We ran PET-MAD-S 1.6 (machine-learned potential) on BInP2 (space group P3m1) and found that its formation energy per atom is 0.06 eV per atom.